crystal & space group & method & average volume per atom [Å^3/atom] \\
\hline
TlPN$_{2}$ & Fd$\bar{3}$m & rVV10 & 13.5 \\